{"formula": "PdNbGeSi", "sg": "Pmn2_1, No. 31", "xc": "PET-OMat-S (machine-learned potential)", "minimum optical phonon frequency ω_min at the Γ point (imaginary modes negative) [cm^-1]": 93.14}
{"formula": "FeGe", "sg": "Pm-3m", "xc": "r2SCAN", "length of lattice vector a [Å]": 2.858, "density [g/cc]": 9.139, "average nearest-neighbour interatomic distance [Å]": 2.475, "mean separation ⟨d⟩ between germanium and its 8 closest neighbors [Å]": 2.475}